DFT results

formula & case & functional & result & experimental value \\
\hline
NbSi$_{2}$ & (0001)-cut slab, approximately 9 Å thick, with V on the outermost Nb sites & r²SCAN & density of states within about 0.2 eV of the Fermi level 0.639 states/eV per atom & - \\
FeB-type TiSi & (100) facet, 12.9 Å thick film & rVV10 & calculated band gap 0.00 eV & bulk TiSi (Pnma): band gap = 0 eV (metallic, no gap) \\